- Mg2HfSiO6 (R3, rhombohedral): DFT (PBEsol) bulk modulus K 162 GPa
- TiTaC2 (R3m, rhombohedral), (0001) in-plane biaxial strain of +1%: DFT (PBE) (0001) out-of-plane strain -0.942 %
- GaAl2N2As (P3m1, trigonal): DFT (r2SCAN) calculated Eg 0.0 eV
- InGaS3 (C2/m, monoclinic): PET-OMAD-S (machine-learned potential) volume per atom 21 Å³/atom
- Ru7Ir3 (P-6m2, hexagonal): DFT (PBEsol) volume per atom 14 Å³/atom
- InGaPSb (P3m1), -1.2% biaxial strain in the (0001) plane: DFT (PBEsol) (remark: without LO-TO splitting) highest Γ-point phonon frequency 331 cm⁻¹
- CuPt-ordered In2PAs: SevenNet-l3i5 (machine-learned potential) (remark: without LO-TO splitting) highest Γ-point phonon frequency 314 cm⁻¹
- YMg4In (F-43m): PET-OMat-S (machine-learned potential) softest optical mode frequency at q = 0 (negative if unstable) 55.96 cm⁻¹
- rock-salt ScN (Fm-3m): DFT (PBEsol) frequency of the highest optical mode at Γ in the computed cell 534.6 cm⁻¹
- Ga3AlP2As2 (Cm, monoclinic): DFT (PBE) volume per atom 22 Å³/atom
- Al3NO3 (R-3m, rhombohedral), uniaxially strained by +2% along [0001], zero transverse strain: DFT (PBEsol) (remark: without LO-TO splitting) highest Γ-point phonon frequency 824 cm⁻¹
- TiGaSb (Fdd2, orthorhombic), under +1.5% shear between [001] and [010]: DFT (PBEsol) average distance from each atom to its closest neighbor 2.728 Å, minimum first-shell distance around Ti 2.716 Å, longest Ti bond length in the first coordination shell 3.491 Å
- Au3Bi (Pmmn, orthorhombic): DFT (r2SCAN) calculated Eg 0.0 eV
- RhCo6Ni5 (P3m1, trigonal), -0.8% strain applied along the [0001] axis: DFT (PBE) D(E) averaged from about 0.4 eV below to about 0.4 eV above EF 1.165 states/eV per atom, electron spin polarization in an energy window around EF -58.35 %, max. atomic spin moment ms 1.758 μB, E_strain 0.699 meV per atom, uniaxial stress (tension positive) -2.658 GPa
- BiSb3Te6 (R3m, rhombohedral): DFT (LDA) enthalpy of formation -0.1 eV/atom
- Mo2Se3Te (Imm2), -3% biaxial strain in the (010) plane: DFT (LDA) reciprocal of the direction-averaged inverse hole effective mass 0.686 mₑ